Calculated properties

[MS-B86bl] orthorhombic Ga5AlN6 (No. 65): volume = 9.4 Å³/atom
[MACE-MPA-0 (machine-learned potential)] rhombohedral ordered Ga0.4In0.6N (No. 160): lowest optical phonon at the zone centre (negative if imaginary) = 53.13 cm⁻¹
[EAM (force field)] monoclinic NiCu5 (No. 12): volume = 11.7 Å³/atom
[vdW-DF3-opt1] GaBNP (Pmc21), -1.2% uniaxial strain along [100]: theoretical band gap = 0.35 eV